formula  case  functional  shortest Zr-Cu distance from the solute [Å]  Bader charge of the Zr solute [e]  Voronoi volume of the Zr solute [Å³]
Zr at the Σ17 (410)[001] symmetric tilt grain boundary in fcc Cu  most stable site, one solute atom per 0.79 nm²  r2SCAN meta-GGA  2.72  1.65  15.7